According to GW (G0W0@PBEsol), stannite CdCu2SiTe4 (I-42m, #121) (+1.5% (001) biaxial strain) has a calculated E_g^dir of 0.783 eV.